Calculated properties

When N diffusion along the Σ7 (0001) twist grain boundary in hcp Ru is calculated with r²SCAN (remark: this method missed its lab check), the relative stability of substitutional N (energy above the lowest-energy N state there) is 1.65 eV and the relative stability of the N interstitial (energy above the lowest-energy N state there) is 0.00 eV.